Computed values

According to PBEsol, W3VTi2 in P4/mmm, no. 123 has an elastic constant C33 of 298.6 GPa, an elastic constant C44 of 44.50 GPa, a Poisson's ratio (Hill average) of 0.395, a longitudinal speed of sound in a polycrystal of 4.709 km/s, a transverse speed of sound in a polycrystal of 1.960 km/s and an elastic Debye temperature of 267.3 K.

At the PBEsol level, Ru8Co in I4/mmm, no. 139 shows an elastic constant C33 of 517.6 GPa, an elastic constant C44 of 258.3 GPa, a Poisson's ratio (Hill average) of 0.250, a longitudinal speed of sound in a polycrystal of 6.997 km/s, a transverse speed of sound in a polycrystal of 4.038 km/s and an elastic Debye temperature of 567.3 K.

According to PBEsol, ZrLuSbO6 in P312, no. 149 has an elastic constant C33 of 171.4 GPa, an elastic constant C44 of 86.95 GPa, a Poisson's ratio (Hill average) of 0.294, a longitudinal speed of sound in a polycrystal of 6.084 km/s, a transverse speed of sound in a polycrystal of 3.287 km/s and an elastic Debye temperature of 465.4 K.

At the PBEsol level, Cs2GeCl5Br in I4mm, no. 107 shows an elastic constant C33 of 16.97 GPa, an elastic constant C44 of 7.72 GPa, a Poisson's ratio (Hill average) of 0.269, a longitudinal speed of sound in a polycrystal of 2.359 km/s, a transverse speed of sound in a polycrystal of 1.327 km/s and an elastic Debye temperature of 141.2 K.

According to HSE06, NbTiN in P4/nmm, no. 129 has an elastic constant C33 of 399.1 GPa, an elastic constant C44 of 89.23 GPa, a Poisson's ratio (Hill average) of 0.314, a longitudinal speed of sound in a polycrystal of 7.441 km/s, a transverse speed of sound in a polycrystal of 3.873 km/s and an elastic Debye temperature of 554.8 K.

At the PBEsol+D3(BJ) level, ZnCaOS in P63mc, no. 186 shows an elastic constant C33 of 112.1 GPa, an elastic constant C44 of 43.51 GPa, a Poisson's ratio (Hill average) of 0.302, a longitudinal speed of sound in a polycrystal of 6.064 km/s, a transverse speed of sound in a polycrystal of 3.228 km/s and an elastic Debye temperature of 421.7 K.

At the r2SCAN level, CdCaO2 in P4/mmm, no. 123 shows an elastic constant C33 of 235.9 GPa, an elastic constant C44 of 65.74 GPa, a Poisson's ratio (Hill average) of 0.274, a longitudinal speed of sound in a polycrystal of 6.273 km/s, a transverse speed of sound in a polycrystal of 3.501 km/s and an elastic Debye temperature of 487.5 K.

At the PBEsol level, GaAlN2 in P3m1, no. 156 shows an elastic constant C33 of 377.4 GPa, an elastic constant C44 of 99.21 GPa, a Poisson's ratio (Hill average) of 0.257, a Vickers hardness (empirical estimate) of 17.11 GPa, a longitudinal speed of sound in a polycrystal of 8.552 km/s and a transverse speed of sound in a polycrystal of 4.888 km/s.

At the PBEsol level, Ag2Ti3 in I4/mmm, no. 139 shows an elastic constant C33 of 143.4 GPa, an elastic constant C44 of 85.90 GPa, a Poisson's ratio (Hill average) of 0.343, a longitudinal speed of sound in a polycrystal of 5.066 km/s, a transverse speed of sound in a polycrystal of 2.475 km/s and an elastic Debye temperature of 325.4 K.

At the PBEsol level, W5Zr4Ta in P4/mmm, no. 123 (on the lattice of TaNb4W5) shows an elastic constant C33 of 335.5 GPa, an elastic constant C44 of 62.38 GPa, a Poisson's ratio (Hill average) of 0.388, a longitudinal speed of sound in a polycrystal of 4.749 km/s, a transverse speed of sound in a polycrystal of 2.030 km/s and an elastic Debye temperature of 268.5 K.

According to r2SCAN, Ag2PdY3 in P4/mmm, no. 123 has an elastic constant C33 of 115.7 GPa, an elastic constant C44 of 31.02 GPa, a Poisson's ratio (Hill average) of 0.322, a longitudinal speed of sound in a polycrystal of 4.141 km/s, a transverse speed of sound in a polycrystal of 2.120 km/s and an elastic Debye temperature of 248.5 K.

According to HSE06, Ba5Ga6 in P-6m2 (on the lattice of Ba5Al6) has an elastic constant C33 of 43.74 GPa, an elastic constant C44 of 16.75 GPa, a Poisson's ratio (Hill average) of 0.200, a longitudinal speed of sound in a polycrystal of 3.031 km/s, a transverse speed of sound in a polycrystal of 1.856 km/s and an elastic Debye temperature of 191.0 K.

According to PBEsol, MnTi4 in I4/m, no. 87 has an elastic constant C33 of 269.9 GPa, an elastic constant C44 of 38.82 GPa, a Poisson's ratio (Hill average) of 0.334, a longitudinal speed of sound in a polycrystal of 6.078 km/s, a transverse speed of sound in a polycrystal of 3.035 km/s and an elastic Debye temperature of 410.4 K.

At the PBEsol level, NiZnN in P4/mmm, no. 123 shows an elastic constant C33 of 569.6 GPa, an elastic constant C44 of 29.29 GPa, a Poisson's ratio (Hill average) of 0.376, a longitudinal speed of sound in a polycrystal of 5.689 km/s, a transverse speed of sound in a polycrystal of 2.533 km/s and an elastic Debye temperature of 384.7 K.

According to r2SCAN, V4Si2CN in P-3m1, no. 164 has an elastic constant C33 of 353.6 GPa, an elastic constant C44 of 185.9 GPa, a Poisson's ratio (Hill average) of 0.280, a longitudinal speed of sound in a polycrystal of 8.336 km/s, a transverse speed of sound in a polycrystal of 4.609 km/s and an elastic Debye temperature of 685.2 K.

According to PBEsol, Ag6La2Ca in P6/mmm, no. 191 has an elastic constant C33 of 44.77 GPa, an elastic constant C44 of 20.04 GPa, a Poisson's ratio (Hill average) of 0.364, a longitudinal speed of sound in a polycrystal of 3.174 km/s, a transverse speed of sound in a polycrystal of 1.466 km/s and an elastic Debye temperature of 172.6 K.

According to PBEsol, Li3NbO4 in I4/mmm has an elastic constant C33 of 115.8 GPa, an elastic constant C44 of 99.28 GPa, a Poisson's ratio (Hill average) of 0.167, a longitudinal speed of sound in a polycrystal of 7.719 km/s, a transverse speed of sound in a polycrystal of 4.881 km/s and an elastic Debye temperature of 772.9 K.

According to PBEsol, GaCd2CuTe4 in I-42m, no. 121 has an elastic constant C33 of 66.86 GPa, an elastic constant C44 of 25.56 GPa, a Poisson's ratio (Hill average) of 0.327, a longitudinal speed of sound in a polycrystal of 3.519 km/s, a transverse speed of sound in a polycrystal of 1.784 km/s and an elastic Debye temperature of 191.3 K.

At the PBEsol level, LaNi2N4 in I41/a shows an elastic constant C33 of 346.1 GPa, an elastic constant C44 of 36.06 GPa, a Poisson's ratio (Hill average) of 0.427, a longitudinal speed of sound in a polycrystal of 5.137 km/s, a transverse speed of sound in a polycrystal of 1.837 km/s and an elastic Debye temperature of 277.8 K.

At the PBEsol level, Zr2Te in P63/mmc, no. 194 shows an elastic constant C33 of 223.3 GPa, an elastic constant C44 of 72.00 GPa, a Poisson's ratio (Hill average) of 0.263, a longitudinal speed of sound in a polycrystal of 4.941 km/s, a transverse speed of sound in a polycrystal of 2.804 km/s and an elastic Debye temperature of 323.8 K.

According to vdW-DF3-opt1, COSe in R3m, no. 160 (on the lattice of COS) has an elastic constant C33 of 73.52 GPa, an elastic constant C44 of 4.88 GPa and a Poisson's ratio (Hill average) of 0.284.

According to HSE06, Ni3PtV2 in P4/mmm, no. 123 has an elastic constant C33 of 328.0 GPa, an elastic constant C44 of 107.2 GPa, a Poisson's ratio (Hill average) of 0.352, a longitudinal speed of sound in a polycrystal of 5.577 km/s, a transverse speed of sound in a polycrystal of 2.668 km/s and an elastic Debye temperature of 389.5 K.

According to r2SCAN, Sn2TiSc3N2 in P3m1, no. 156 has an elastic constant C33 of 251.9 GPa, an elastic constant C44 of 80.75 GPa, a Poisson's ratio (Hill average) of 0.227, a longitudinal speed of sound in a polycrystal of 6.417 km/s, a transverse speed of sound in a polycrystal of 3.812 km/s and an elastic Debye temperature of 496.4 K.

According to vdW-DF2, CdMgO2 in P4/mmm, no. 123 has an elastic constant C33 of 188.7 GPa, an elastic constant C44 of 71.95 GPa, a Poisson's ratio (Hill average) of 0.289, a longitudinal speed of sound in a polycrystal of 6.094 km/s, a transverse speed of sound in a polycrystal of 3.318 km/s and an elastic Debye temperature of 473.8 K.

At the rVV10 level, Ti2SiAsTe2 in P-4m2, no. 115 shows an elastic constant C33 of 48.24 GPa, an elastic constant C44 of 16.07 GPa and a Poisson's ratio (Hill average) of 0.244.

According to PBEsol, Mo2CdCaO8 in I-4, no. 82 has an elastic constant C33 of 131.4 GPa, an elastic constant C44 of 23.39 GPa, a median energy of the optical transitions of 6.932 eV, a Poisson's ratio (Hill average) of 0.355, a longitudinal speed of sound in a polycrystal of 5.011 km/s and a transverse speed of sound in a polycrystal of 2.377 km/s.

According to r2SCAN, AlZn2Cu5 in I4/mmm, no. 139 has an elastic constant C33 of 156.8 GPa, an elastic constant C44 of 96.98 GPa, a Poisson's ratio (Hill average) of 0.349, a longitudinal speed of sound in a polycrystal of 5.055 km/s, a transverse speed of sound in a polycrystal of 2.436 km/s and an elastic Debye temperature of 353.6 K.

According to HSE06, Sc3Sb2Te in P-3m1, no. 164 (on the lattice of Y3Sb2Te) has an elastic constant C33 of 69.27 GPa, an elastic constant C44 of 25.63 GPa, a Poisson's ratio (Hill average) of 0.191, a longitudinal speed of sound in a polycrystal of 3.833 km/s, a transverse speed of sound in a polycrystal of 2.370 km/s and an elastic Debye temperature of 251.9 K.

According to HSE06, Ga4In3N7 in R3m has an elastic constant C33 of 355.6 GPa, an elastic constant C44 of 66.12 GPa, a Poisson's ratio (Hill average) of 0.294, a Vickers hardness (empirical estimate) of 12.11 GPa, a longitudinal speed of sound in a polycrystal of 6.485 km/s and a transverse speed of sound in a polycrystal of 3.503 km/s.

At the LDA level, KBrF6 in R-3m, no. 166 shows an elastic constant C33 of 64.89 GPa, an elastic constant C44 of 10.17 GPa, a Poisson's ratio (Hill average) of 0.313, a longitudinal speed of sound in a polycrystal of 3.816 km/s, a transverse speed of sound in a polycrystal of 1.991 km/s and an elastic Debye temperature of 278.0 K.

At the HSE06 level, SnSi4 in I41/amd (on the lattice of GeSi4) shows an elastic constant C33 of 174.6 GPa, an elastic constant C44 of 66.49 GPa, a Poisson's ratio (Hill average) of 0.303, a longitudinal speed of sound in a polycrystal of 7.264 km/s, a transverse speed of sound in a polycrystal of 3.865 km/s and an elastic Debye temperature of 468.9 K.

At the HSE06 level, Al3B3Sb4As2 in P3m1, no. 156 shows an elastic constant C33 of 193.8 GPa, an elastic constant C44 of 41.33 GPa, a Poisson's ratio (Hill average) of 0.240, a Vickers hardness (empirical estimate) of 7.351 GPa, a longitudinal speed of sound in a polycrystal of 5.446 km/s and a transverse speed of sound in a polycrystal of 3.183 km/s.